Calculated properties

DFT (LDA) run on Al2Ga2TiO8 (C2/m) (remark: doubtful: it includes the strain energy of another functional's geometry) finished: energy relative to the composition-weighted average of Ga₄TiO₈ and Al₄TiO₈ in their C2/m forms = 11.25 meV per atom